the study of doping limits (r2SCAN+rVV10, against HSE06's band edges) gives Y4PoTe5 (F222) an E_pin(p-type) − E_VBM of 0.29 eV and an E_CBM − E_pin for n-type doping of -0.91 eV.

the study of doping limits (r2SCAN+rVV10, against HSE06's band edges) predicts that Ca2BeP2 (Ibam) has an E_pin(p-type) − E_VBM of -0.19 eV and an E_CBM − E_pin for n-type doping of 0.24 eV.